Computed values

crystal	system	method	remark	result
gas-phase TiHBr3···AlH3 adduct formed prior to ligand exchange to TiH2Br2 and AlH2Br	singlet	PW6B95-D3(BJ)//ωB97X-D3(BJ)	not checked against measurements	enthalpy relative to the separated reactants at 298 K -143.0 kJ/mol
(101) surface of α-cristobalite SiO2 with 4.9 Q³ silanols/nm²	band of the rock of CH3 bonded to C (the highest in wavenumber of 5 such; one mode per cell) at the reacting site after the step O-HfCl3* + tBuOH → O-HfCl2(OtBu)* + HCl (earlier: HfCl4 binds at O-H and loses Cl as HCl), 1.6 nm² cell	rev-vdW-DF2	not checked against measurements; the product may have lower forms	integrated IR absorption intensity per cell, polarised along the surface normal 7.2 km/mol
gas-phase ion-pair formation e⁻ + As(NH2)(NHtBu)2 → As(NH2)(NHtBu)⁻ + NHtBu⁺ (rearranged) + e⁻	-	ωB97M-V//ωB97X-D3(BJ)	not checked against measurements	thermodynamic threshold energy at 0 K 6.94 eV
4H-SiC	complex formed by a substitutional Mg impurity at the Si site and a C antisite on the Si site (Mg_Si–C_Si), 4H polytype, charge 0, spin 1, on the hexagonal site of Si and the quasi-cubic site of Si, about C1 symmetry, nucleus: Si with 4 C at 1.85 to 1.88 Å, 1.85 Å from the atom with the most spin	HSE06 hybrid DFT	the ground state is unsure; the isotropic part lacks core polarization	smallest-magnitude principal value of the ²⁹Si hyperfine tensor 27.7 MHz; median-magnitude eigenvalue of A(²⁹Si) 28.4 MHz; largest-magnitude principal component of A(²⁹Si) 29.7 MHz
clean monoclinic HfO2(001)	ordered monolayer of the thiol C6HF5S (R-SH → RS* + H*, R = pentafluorophenyl, H* on a surface anion), 3.79 molecules per nm², 2 per cell	rev-vdW-DF2	this kind of calculation missed its lab check	monolayer height, measured from the uncoated surface's highest atom to the molecules' highest atom with H omitted 5.9 Å
bare β-Si3N4(0001)	surface Si atom (bonded to 3 N, and to O of the adsorbate; 0.3 Å below the adsorbate-free surface's top heavy atom; Si-N 1.61 to 1.80 Å, Si-adsorbate O 1.71 Å) beside intact adsorbed CoCp(CO)2, coverage 0.67 per nm²	PBEsol ΔSCF on r2SCAN+rVV10 geometries	its lab check passed, but had no case like this; the surface is metastable, as it has a lower form	binding energy Eb of the silicon 2p3/2 level with respect to the vacuum level of the surface without adsorbates (calibrated to one measured line) 106.71 eV; XPS chemical shift of Si 2p3/2 from the substrate component -0.01 eV
Al2O3 layer on the (001) surface of silicon	O atom (bonded to 3 Al at 1.76 to 1.84 Å; 4.5 Å from the defect's centre; 2.4 Å into the amorphous Al2O3 from the interface) at an O vacancy (charge +2; 4.3 Å into the amorphous Al2O3 from the interface) in a stack	r2SCAN ΔSCF on HSE06 geometries	atoms' shifts narrowly missed their lab check; one small model of the interface; includes a wider rearrangement of the stack; an unsure alignment	O 1s binding energy shift with respect to the same atom without the defect 0.99 eV
clean Cu(100)	ordered monolayer of the amine C6H7N (R-NH2 → RNH2*, R = phenyl), 4.51 molecules per nm², 2 per cell	r2SCAN+rVV10 on rev-vdW-DF2 geometries	this kind of calculation missed its lab check; such changes were mostly too negative; not every molecule is bonded to the surface	Φ_coated − Φ_uncoated -1.35 eV
amorphous In-Zn oxide (In:Zn = 5:1)	O atom (of those within 4 Å) whose 1s level changes most at an O vacancy (charge +2)	r2SCAN with half a core hole	such values missed their lab check; a learned potential made the glass; some sites aren't minima in HSE06; some sites include a lasting rearrangement of the glass	centroid of the O K-edge X-ray absorption spectrum from 528 to 548 eV, broadened by 1 eV, aligned to the experimental peak of ZnO and averaged over the 4 O sites coordinated by 2 In and 1 Zn 538.58 eV; normalized first moment of the O K-edge absorption spectrum over 528–548 eV (1 eV broadening, calibrated to the measured ZnO peak, 7-site average for O bound to 3 In) 538.16 eV; centroid of the O K-edge X-ray absorption spectrum from 528 to 548 eV, broadened by 1 eV, aligned to the experimental peak of ZnO and averaged over the 8 O sites coordinated by 3 In and 1 Zn 538.20 eV; normalized first moment of the O K-edge absorption spectrum over 528–548 eV (1 eV broadening, calibrated to the measured ZnO peak, 13-site average for O bound to 4 In) 538.15 eV; avg. O K-edge XAS ΔE_onset (34 sites, ref. same atom without defect) -0.26 eV; shift of the O K-edge absorption threshold with respect to the same atom in the absence of the defect, minimum across 34 sites -1.14 eV
monoclinic ZrO2	complex formed by the O vacancy and a substitutional Ga impurity at the Zr site (V_O–Ga_Zr), charge -2, spin 1/2, on the O site with 3 Zr at a mean 2.09 Å, about C1 symmetry, nucleus: Zr with 7 O at 2.09 to 2.27 Å, 3.36 Å from the atom with the most spin	DD-PBE0 on HSE06 geometries	-	net spin within the atom's Voronoi cell 0.086 electrons
reaction 2 Hf(N(CH3)2)4(g) + SiHCl3(g) → Hf2Si(s) + 8 CH3NCH2(g) + 3 H2(g) + 3 HCl(g)	-	r2SCAN+rVV10//rev-vdW-DF2	this method missed its lab check, putting depositions too far uphill	reaction energy (electronic) 14.63 eV; reaction free energy at 200 °C with each gas at 1 bar 5.95 eV; reaction free energy at 300 °C with each gas at 1 bar 4.42 eV; reaction free energy at 400 °C with each gas at 1 bar 2.89 eV
Ge–O bond cleavage in Ge(GeH3)3–OH (germanium cluster model) by HCl in aqueous solution	3 further explicit waters, etchant at 1 mol/L, its parts already together, direct path with no adduct	ωB97M-V/C-PCM//B3LYP-D4	this method missed its lab check; a deeper minimum may come first, from which it would be higher	overall free-energy barrier ΔG‡ (25 °C, largest climb from the reactants or any earlier minimum) 29.5 kJ/mol; log10 k (Eyring, per bond, k in s⁻¹, 25 °C, 1 M preassociated etchant) 7.6
β-ZrF4(100) with one added ZrF4 unit	reaction Zr* + 4 F* + 2 SiH4(g) → ZrH2F2(g) + 2 SiH3F(g) at the added Zr atom (originally bonded to 6 F), 1.54 nm² cell	RPBE//r2SCAN+rVV10	r2SCAN+rVV10 missed its lab check on which materials etch	energy change of the overall reaction per etched atom 2.19 eV
nitrogen substituting for oxygen near the interface of amorphous HfO2 on amorphous InGaZn4O7	1.7 Å into the amorphous HfO2 from interface 2, at a site bonded to 3 Hf	HISS	one site in one model; includes a wider rearrangement of the stack; not converged with the cell's size; its depth differs with its charge; the same calculation in HSE06 missed its lab check	disproportionation energy U_eff for 2 D^q → D^(q+1) + D^(q−1), q = +3 -1.16 eV; disproportionation energy U_eff for 2 D^q → D^(q+1) + D^(q−1), q = +2 -0.53 eV; disproportionation energy U_eff for 2 D^q → D^(q+1) + D^(q−1), q = +1 0.87 eV
conversion of Ru(chd)(CO)3* to co-adsorbed Ru(cyclo[CH2CHCHCHCHCH])(CO)3* and H* on Ru(10-15) covered beforehand with 5.9 CO per nm²	1.69 nm² cell, chd: 1,3-cyclohexadiene	r2SCAN+rVV10//rev-vdW-DF2	the same calculation in rev-vdW-DF2 missed its lab check on clean surfaces' barriers; the barrier may be far too high, as the path may not begin at the reactant's lowest pose; any barrier to entering the layer is left out	Ea,app (from the gas-phase reactant) -2.84 eV
the reaction O2* → 2 O* on Si-terminated Mo3Si(110) precovered with 17.0 O per nm²	1.35 nm² cell	r2SCAN+rVV10//rev-vdW-DF2	the same calculation in rev-vdW-DF2 missed its lab check on clean surfaces' barriers; the surface itself rearranges; the layer rearranges into a lower form than its reference; an adsorbed state may be short-lived; it may split as it lands; the layer has a lower arrangement that the search missed; counts from the reactant's rearranged layer; the search may have missed a lower arrangement of the layer; may include a further rebuilding of the surface	energy barrier for the surface reaction from the adsorbed initial state 0.63 eV